Computed values

compound  system  functional  remark  result
non-crystalline SiO₂ bearing 4.1 surface OH groups per nm²  reaction O-H* + O-Sn(OH)3* → (O)2Sn(OH)2* + H2O (condensation; following O-H* + SnCl4 → O-SnCl3* + HCl and then O-SnCl3* + H2O → O-SnCl2(OH)* + HCl and then O-SnCl2(OH)* + H2O → O-SnCl(OH)2* + HCl and then O-SnCl(OH)2* + H2O → O-Sn(OH)3* + HCl; the grafted Sn is bonded to one O and one OH of the surface), calculated in a cell of 1.45 square nanometers  HSE06-D3(BJ)//r2SCAN+rVV10 with a CCSD(T) cluster correction  not checked against measurements; one patch of a glass that a learned potential made  barrier height ΔE‡ 0.47 eV; activation barrier for the reverse reaction, starting from the adsorbed products 0.82 eV; overall kinetic barrier (largest E_later − E_earlier over all pairs of states, counting desorption) 0.79 eV
Ge(100)-(2×1):H with one H per dimer atom  etch step (*Ge)2(*GeH)Ge(OH) + H2O(g) + H2O(g) → (*Ge)2Ge(OH)2 + *GeH2 + H2O(g) (H2O breaking the Ge-Ge dimer bond, with a second H2O as the proton's relay), computational cell spanning 1.28 nm² in the surface plane  r2SCAN+rVV10  this method missed its lab check on barriers  reaction barrier measured from the adsorbed initial state 1.16 eV; relative TS energy (separated reactants = 0) 0.18 eV; Ea,rev (from adsorbed products) 0.84 eV
β-Si₃N₄(0001) slab with 6.0 NH₂ and 6.0 NH surface sites per nm²  reaction N-H* + YCp3 → N-Y(C5H5)2* + CpH (first ligand exchange), calculated in a cell of 1.50 square nanometers  HSE06-D3(BJ)//r2SCAN+rVV10 with a ωB97M-V cluster correction  r2SCAN+rVV10 missed its lab check on barriers  ΔE‡ relative to the adsorbed reactants 1.95 eV; relative energy of the TS (separated reactants = 0) 0.77 eV; activation barrier for the reverse reaction, starting from the adsorbed products 0.88 eV; overall kinetic barrier (largest E_later − E_earlier over all pairs of states, counting desorption) 1.95 eV